Formula; Space group; Functional; Result
gamma-WAg2O4; -; r2SCAN meta-GGA; highest NQR line (O) 0.454 MHz
monoclinic FeAgF5; C2/c, #15; r2SCAN+U; "mean Bader basin volume (Ag) 17.3 Å³; mean Bader basin volume (Fe) 7.1 Å³; mean Bader basin volume (F) 14.6 Å³"